Computed values

compound; system; functional; remark; infrared band strength per cell for out-of-plane polarisation [km/mol]
(101) surface of α-cristobalite SiO2 with 4.9 Q³ silanols/nm²; "band of the B-O stretch of O bonded to B and Hf (mixed with the B-O stretch of O bonded to B and Si; one mode per cell) at the reacting site after the step B-O-H* + Hf(NMe2)4 → B-O-Hf(NMe2)3* + HNMe2 (earlier: BCl3 binds at O-H and loses Cl as HCl, then H2O replaces the grafted group's Cl with OH, releasing HCl (twice)), 1.6 nm² surface cell"; rev-vdW-DF2; "not checked against measurements; the product may have lower forms"; 180